Within PBE0-D3(BJ), gaseous Ag(hfac)(C2Me2) (C2Me2: 2-butyne, hfac: hexafluoroacetylacetonato) is found to have a dipole moment of 7.12 D, a HOMO energy of -7.07 eV, a theoretical HOMO-LUMO gap of 5.14 eV, a zero-point energy of 399.9 kJ/mol, a standard entropy at 298 K of 618 J/(mol K) and a harmonic wavenumber of the strongest infrared band of 1186 cm-1. *CH3CH → *CH2CH + *H on t-WSi2(112) (tetragonal phase, Si-terminated) was studied in harmonic transition-state theory on RPBE//rev-vdW-DF2 (remark: the surface itself rearranges), where its log10 of the forward rate constant in s⁻¹ (200 °C) equals 1.7, its log10 of the forward rate constant in s⁻¹ (300 °C) equals 3.6 and its log10 of the forward rate constant in s⁻¹ (400 °C) equals 5.0. Within CCSD(T)//PBE0-D3(BJ), the gas-phase reaction Ti(OMe)4 + H2O → Ti(OH)(OMe)3 + MeOH (remark: not checked against measurements) is found to have a reaction enthalpy at 298 K of 13.1 kJ/mol. the Langmuir–Hinshelwood step Ti(CH3)* + H* → Ti* + CH4* on Al-terminated Al3Ti(110) was studied in r2SCAN+rVV10//rev-vdW-DF2 (remark: the same calculation in rev-vdW-DF2 missed its lab check; the saddle is only one stage's, and another may be higher; DFT didn't follow the whole path), where its activation barrier from the separately adsorbed reactants equals 0.60 eV. A nitrogen–copper defect pair (N_O–Cu_i) in alpha-quartz SiO2 (P3221, trigonal) (charge +2, spin 1, about C1 symmetry, nucleus: O with 2 Si at 1.59 to 1.63 Å, 2.61 Å from the atom with the most spin) was studied in HSE06, where its principal ¹⁷O hyperfine value (smallest in size) equals -3.19 MHz, its principal ¹⁷O hyperfine value (middle in size) equals -3.51 MHz, its principal ¹⁷O hyperfine value (largest in size) equals -15.0 MHz and its core-polarization part of the isotropic ¹⁷O hyperfine coupling equals 3.11 MHz. a free-standing (011) film of 5 cation layers cut from monoclinic (P21/c) HfO2 (bare) was studied in r2SCAN+rVV10 (remark: not checked against measurements; the k-mesh can miss a band edge), where its ionisation energy (face with the higher vacuum level) equals 6.56 eV, its ionisation energy (face with the lower vacuum level) equals 5.98 eV, its electron affinity (face with the higher vacuum level) equals 2.44 eV, its electron affinity (face with the lower vacuum level) equals 1.86 eV and its theoretical band gap (counting any surface states) equals 4.12 eV. Within r2SCAN, a magnesium–nitrogen defect pair (Mg_Hf–N_O) in ordered Hf0.5Zr0.5O2 (Pc, monoclinic) (polar orthorhombic phase, Hf and Zr in alternate (001) planes, charge -1, on the O site with 2 Hf at 2.04 to 2.14 Å and 1 Zr at 2.17 Å, atom: Mg with 6 O at 1.97 to 2.45 Å and 1 N at 2.27 Å, part of the defect) is found to have a Bader charge of Mg (ground state) of 1.69 e. Within r2SCAN+rVV10, the reaction MoO2Cl2 → MoCl* + O* + O* + Cl* (in which further bonds part too) on W (110), bare (1.13 nm² cell) (remark: other bonds change too) is found to have a Mo-O distance at the transition state (a bond that the reaction breaks) of 2.22 Å and a lower bound on the transition state's imaginary frequency of 78 cm-1. Within HSE06, near-interfacial V_O in an amorphous Al2O3/SiO2 bilayer, both layers amorphous (3.7 Å into the amorphous Al2O3 from interface 1, at a site bonded to 3 Al) (remark: one site in one model; includes a wider rearrangement of the stack; not converged with the cell's size; a lower structure may be missing; this method missed its lab check) is found to have an effective correlation energy U (charge +1) of -1.80 eV. the gas-phase dissociative electron attachment e⁻ + Et2O → OEt⁻ + C2H5 (parent molecule: diethyl ether) was studied in CCSD(T)//ωB97X-D3(BJ) (remark: not checked against measurements), where its thermochemical threshold energy at 0 K equals 1.96 eV. Within r2SCAN-D4//ωB97X-D3(BJ), the gas-phase electron-impact dissociative ionization Mo(allyl) + e⁻ → allyl⁺ + Mo + 2e⁻ (remark: not checked against measurements) is found to have a thermochemical threshold energy at 0 K of 9.88 eV. gas-phase ion-pair production with cation rearrangement (e⁻ + SiH3(NSi2H6) → SiH3⁻ + NSi2H6⁺ + e⁻) was studied in ωB97M-V//ωB97X-D3(BJ) (remark: not checked against measurements), where its thermochemical threshold energy at 0 K equals 8.97 eV. Within r2SCAN+rVV10, monoclinic (P21/c) HfO2 with Al on 6.25% of the cation sites and compensating vacancies on 1.56% of the O sites (clamped to the polar phase's (001) plane at -3% biaxial strain, in its own lowest orientation, one quasi-random Hf30Al2O63 cell) (remark: not checked against measurements) is found to have a shortest edge of the pseudocubic cell of 4.848 Å, a middle edge of the pseudocubic cell of 5.066 Å and a longest edge of the pseudocubic cell of 5.370 Å. Within r2SCAN with half a core hole, an O atom (neighbours Ga at 1.87 Å (which has 4 O), Ga at 1.91 Å (4 O), Zn at 2.04 Å (4 O)) in amorphous In-Ga-Zn oxide (In:Ga:Zn = 1:3:2) (defect-free, quenched sample 2, 1 eV broadening, energy scale calibrated to ZnO's measured peak) (remark: such values missed their lab check; a learned potential made the glass) is found to have an onset of the O K-edge absorption (where the cross-section reaches 0.25 Mb) of 532.61 eV, a centroid of the O K-edge absorption (over 528 to 548 eV) of 538.73 eV, a peak energy of the O K-edge absorption (1st of 3 peaks) of 535.1 eV, a peak energy of the O K-edge absorption (2nd of 3 peaks) of 538.3 eV and a peak energy of the O K-edge absorption (3rd of 3 peaks) of 543.2 eV. CO2 adsorbed on CH3-terminated Si(111), with one CH3 on each top Si atom (coverage 0.87 per nm², intact) was studied in ωB97M-V//r2SCAN+rVV10 (remark: not checked against measurements; at best metastable, as a reacted form is lower in r2SCAN+rVV10), where its adsorption energy (negative if bound) equals -0.16 eV. Within HSE06, a Si dangling bond (backed by three O) near the interface of SiO2 on Si0.5Ge0.5(001) strained to Si (3.6 Å into the amorphous SiO2 from interface 2, total charge +1, reaction: Si-H + H on an anion → bare Si + H2) (remark: one path at one site in one model; this method missed its lab check) is found to have a forward barrier of 0.78 eV, a reverse barrier of 0.34 eV and a reaction energy (final less initial state) of 0.45 eV. gaseous In(NHMe)2 (name: bis(methylamido)indium) was studied in ωB97M-V//ωB97X-D3(BJ) (remark: not checked against measurements), where its adiabatic electron affinity equals 1.91 eV. antipolar orthorhombic (Pbca) Hf0.5Zr0.5O2 with Ti on 25% of the cation sites (stress-free, one quasi-random Hf12Zr12Ti8O64 cell) was studied in r2SCAN+rVV10, where its effective coordination number of O equals 3.4 and its mean bond length of O equals 2.100 Å. gaseous Al(CH3CH(CH3)O)(CH3)(OH) was studied in ωB97X-D3(BJ), where its dipole moment equals 1.19 D. Within CCSD(T)//ωB97X-D3(BJ), gaseous CrI (name: chromium monoiodide) (remark: not checked against measurements; includes a large, rough spin-orbit shift) is found to have a vertical ionization energy of 7.94 eV and an adiabatic ionization energy of 7.91 eV. Within PBEsol on r2SCAN geometries, an extra Ru atom in organosilicate glass (SiCOH) with two methyl groups to three Si (mean over cells' lowest sites) (remark: not checked against measurements; the glass is a bond-switching model) is found to have a transition level above valence band (+2/+1) of 0.95 eV, a transition level above valence band (+1/0) of 1.01 eV and a transition level above valence band (0/-1) of 4.62 eV. (0001) cleavage with H occupying interstitial sites on the fracture plane in Co (P63/mmc, hexagonal) (19.12 H per nm² or 1 per primitive cell of the plane, neutral cell, cut between atomic planes 1.98 Å apart) was studied in RPBE on rescaled PBEsol geometries (remark: not checked against measurements), where its relaxed work of separation (both faces together) equals 2.16 J/m². H at an interstitial site in amorphous In-Ga oxide (In:Ga = 2:1 at. ratio) (charge -1, with H bonded to In at 1.81 Å, In at 2.20 Å, and 2.55 Å from the nearest O) was studied in r2SCAN (remark: a learned potential made the glass; this method's wavenumbers just missed their lab check), where its highest harmonic wavenumber of H equals 1560 cm-1 and its Bader charge of H equals -0.46 e. A top Mg atom (originally bonded to 5 Cl) carrying 2 acac (the surface has 2 Cl fewer) on MgCl2(10-14) surface (1.56 nm² cell) was studied in r2SCAN+rVV10, where its Bader charge of the Mg atom equals 1.76 e, its total Bader charge of the ligands equals -1.78 e, its outward displacement of the Mg atom equals 0.41 Å, its length of the Mg atom's shortest bond to the surface equals 2.49 Å and its number of the Mg atom's remaining bonds to the surface equals 3. Within rev-vdW-DF2, (CH3)3CNH2 bound to the silicon-terminated (10-11) face of hexagonal-phase MoSi2 is found to have a zero-point energy change on adsorption of 0.07 eV, a net Bader charge on the adsorbate of -0.04 e, a work function change on adsorption (one adsorbate per 1.07 nm²) of -1.17 eV and a highest harmonic wavenumber of the adsorbate of 3269 cm-1. The initial uptake of WOCl4 with no inhibitor on bare W(110) vs. a-Al2O3 (7.2 OH/nm²) (precursor at 10 Pa) was studied in transition-state theory on r2SCAN+rVV10 (no better than guessing on published processes) (remark: this method missed its lab check on sticking probabilities; first steps on ideal surfaces, not a film's selectivity; one patch of a glass that a learned potential made; the slab has a lower form; this approach missed its lab check on selectivity; uptake on Al2O3 may be too high; uptake on W(110) may be too high), where its log10 of the uptake rate on W(110) over that on Al2O3 (250 °C) equals 0.0, its log10 of the uptake rate on W(110) over that on Al2O3 (400 °C) equals 0.0 and its log10 of the uptake rate on W(110) over that on Al2O3 (550 °C) equals 0.0. Within transition-state theory with Eckart tunneling on ωB97M-V//ωB97X-D3(BJ), the gas-phase insertion MoOCl3 + SiCl2 → MoO(SiCl3)Cl2 (remark: this method missed its lab check on rates; in ωB97M-V at 300 °C it's limited by collisions, so only an upper bound; overstated, as the saddle lies below the reactants; may be far slower at low pressure) is found to have a log10 of the reaction probability per collision (100 °C, high-pressure limit) of 0.0, a log10 of the reaction probability per collision (200 °C, high-pressure limit) of 0.0, a log10 of the reaction probability per collision (300 °C, high-pressure limit) of 0.0 and a log10 of the reaction probability per collision (400 °C, high-pressure limit) of 0.0. Mg_i in CDO (SiCOH), CH3/Si = 2/3 (Fermi level at mid-gap) was studied in HSE06 on r2SCAN geometries (remark: not checked against measurements; the glass is a bond-switching model), where its most stable charge state equals 2 e. the gas-phase ion-pair formation e⁻ + iPrOH → CH3CH(CH2)OH⁺ (rearranged) + H⁻ + e⁻ (parent molecule: isopropanol) was studied in PBE0-D3(BJ)//ωB97X-D3(BJ) (remark: not checked against measurements), where its thermochemical threshold energy at 0 K equals 9.34 eV. Within rev-vdW-DF2//r2SCAN+rVV10, the etch step *TiF2 + HCl(g) → *TiF2-Cl + H (on 1 O) (HCl splitting its H-Cl bond) on fluorine-covered rutile TiO2(110) slab with 5.2 atop and 5.2 bridge-site F atoms per nm² (at a site where one Ti atom starts bonded to O at 1.86, O at 1.90, O at 1.90, O at 2.02, F at 1.97, F at 1.97 Å, 1.15 nm² cell) (remark: not checked against measurements; a surface atom is also pulled from its site; sensitive to the slab's thickness; the surface is metastable, as it has a lower form) is found to have a reaction energy (from the separated reactants to the product) of 0.78 eV. an extra Mo atom in organosilicate glass (SiCOH) with one methyl group to three Si (charge 0, mean over cells) was studied in r2SCAN (remark: not checked against measurements; the glass is a bond-switching model; a saddle is unconfirmed; a lower path may be missing), where its barrier to migrate 10 Å from its lowest site equals 2.33 eV. Within r2SCAN, a boron–magnesium defect pair (B_Ga–Mg_Ga) in hexagonal GaN (charge -1, C1 symmetry, local vibrational mode: the 3rd highest of 8) (remark: may lie within the host's longitudinal optical band) is found to have an angle of the motion from the c axis (for the defect's B) of 61 degrees.